DFT results

[r2SCAN with HSE06 band edges] zinc tantalum nitride (Zn2TaN3) (space group Cmc2_1), substitutional C impurity at the N site (CN), Wyckoff 4a, (x, y, z) = (0, 0.35, 0.86), μi fixed by the compound's decomposition products: defect formation energy of the -1 charge state for EF at the valence band edge = 4.18 eV